Computed values

| compound | symmetry | system | method | remark | result |
|---|---|---|---|---|---|
| GaN (gallium(III) nitride) | - | tin substitutional on gallium neighboring an iron substitutional on gallium (Sn_Ga–Fe_Ga), M_tot = 5 μ_B at q = +1, M_tot = 4 μ_B at q = 0, metastable state at q = 0 | HSE06 + one-dimensional multiphonon theory | other routes probably dominate; such values missed their lab check badly, and real capture can be far faster | electron-capture cross section of the +1 charge state at 300 K, direct multiphonon process 4.8e-16 cm²; electron-capture cross section of the +1 charge state at 150 K, direct multiphonon process 8.2e-16 cm²; electron-capture cross section of the +1 charge state at 450 K, direct multiphonon process 4.1e-16 cm²; direct multiphonon electron capture coefficient at 300 K for the defect in charge state +1 1.3e-08 cm³/s; activation energy of the electron capture cross-section near 300 K, charge state +1 -0.01 eV |
| β-Ga2O3 | C2/m | K on Ga's site, on the Ga site with 6 O neighbours at a mean 2.00 Å, net spin 1 μB at charge -1 and 0 μB at charge -2 | HSE06 + one-dimensional multiphonon theory | one charge is never the lowest (negative U); the carrier changes its orbital on the way; the host also self-traps holes; from an extrapolated curve; near or past the s-wave limit, so it only shows fast capture; such values missed their lab check badly, and real capture can be far faster | direct multiphonon hole capture cross-section at 300 K, charge state -2 6.6e-14 cm²; direct multiphonon hole capture cross-section at 150 K, charge state -2 9.4e-14 cm²; direct multiphonon hole capture cross-section at 450 K, charge state -2 6e-14 cm²; nonradiative hole capture coefficient at 300 K, direct multiphonon emission, for a centre initially in charge state -2 4e-07 cm³/s; activation energy of the hole capture cross section near 300 K for charge state -2 -0.01 eV |